Simulation summary

When ordered Sr0.25Ca0.75Ag2Al2 (space group I4mm, No. 107) is calculated with r²SCAN, the crystallographic density D_x is 5.091 g/cm^3, the mean distance to the closest neighbouring atom is 2.745 angstrom, the average bond length from Sr to its 16 closest atoms is 3.457 angstrom and the average bond length from Ca to its 16 closest atoms is 3.422 angstrom.
We ran r²SCAN on the (110) surface plane of TaRhCuGa (space group F-43m, No. 216) (6.5 Å slab) and found that its surface energy per unit area is 1.95 J/m2.
When the (110) surface plane of NiFe2Se4 (space group C2/m, No. 12) (9.9 Å slab) is calculated with BEEF-vdW (remark: doubtful), the density of electronic states g(E) within roughly 0.2 eV on either side of the Fermi level is 0.700 states/eV per atom, the spin polarisation of the electronic states near the Fermi level is -4.30 % and the maximum local spin moment is 2.580 μ_B.
When the (11-20) surface plane of Rb2MgFeH6 (space group P-3m1, No. 164) (11.9 Å slab) is calculated with HSE06, the ionization energy is 3.76 eV.
When a titanium dopant on a silver site in AgAlS2 (space group P3m1, No. 156) (1 out of 9) is calculated with LDA, the net μ_spin per cell is 2.926 μ_B and the maximum local spin moment is 1.939 μ_B.
We ran r2SCAN+D3(BJ) on a neutral missing magnesium atom in MgZnSiO4 (space group Pmc2_1, No. 26) (relative to the pure elements, supercell of 28 atoms) and found that its defect formation energy is 7.88 eV.
When a bromine dopant on an oxygen site in BaSc2O4 (space group I4_1/amd, No. 141) (1 out of 16) is calculated with HSE06, the average bond length at the dopant site (7 nearest neighbors) is 2.974 angstrom and the volumetric strain based on volume per atom is 5.760 %.
We ran PBEsol on a neutral missing arsenic atom (site 4 of 5) in ordered Ga0.125Al0.875P0.375As0.625 (space group Pm, No. 6) (32 atoms/cell) and found that its average outward movement of the atoms coordinating the defect site is -0.224 angstrom and its largest displacement magnitude among host-lattice atoms is 0.478 angstrom.
We ran HSE06 on the (10-10) surface plane of HgBi2 (space group P-3m1, No. 164) (11.7 Å slab) and found that its density of electronic states g(E) within roughly 0.2 eV on either side of the Fermi level is 0.446 states/eV per atom.
We ran PET-OMat-S (machine-learned potential) on an arsenic dopant on a tellurium site (next to 4 Cd) in Mg3Cd3Se4Te2 (space group P3m1, No. 156) (1 out of 8) and found that its substitution energy is 1.07 eV.
We ran MACE-MPA-0 (machine-learned potential) on neutral interstitial germanium in LaGeI (space group P-3m1, No. 164) (relative to the pure elements, supercell of 24 atoms) (remark: doubtful: it includes the strain energy of another functional's geometry) and found that its defect formation energy is 2.47 eV.
We ran PET-OMat-S (machine-learned potential) on ordered NbMnNiAl0.25Ga0.75 (space group P-43m, No. 215) and found that its G_H is 48.58 GPa, its Hill-averaged Young's modulus is 134.0 GPa, its highest zone-center phonon frequency of the computed cell is 315.4 cm-1, its excess enthalpy over a mechanical mixture of F-43m NbMnNiAl and F-43m NbMnNiGa is -0.688 meV per atom, its Hill-averaged Poisson ratio is 0.379 and its polycrystalline longitudinal sound velocity is 5.524 km s⁻¹.